Calculated properties

The (100) face of orthorhombic Hg3Zn2Te5 (Imm2) (4.5 Å slab) was studied in DFT (r2SCAN), where its conduction band minimum below the vacuum level equals 3.5 eV.